* pseudomorphic Ni overlayer on Cu(111) at 1 ML coverage: PBEsol (remark: the added element's arrangement is assumed) d-band centre of top-layer Ni with respect to E_F -1.15 eV
* freestanding Hf₀.₅Zr₀.₅O₂ membrane with (112) faces and 8 cation layers, derived from the tetragonal P42/nmc polymorph, Miller indices referred to a 3.6 × 3.6 × 5.2 Å cell, alternating Hf and Zr planes, under -1.5% biaxial strain, clean surfaces: one-shot HSE06 on r2SCAN+rVV10 orbitals and geometries (remark: this method missed its lab check; the k-mesh can miss a band edge) ionisation energy I from bulk E_v at the face with higher E_vac 7.97 eV, ionization energy from the bulk VBM at the surface with the lower vacuum level 7.91 eV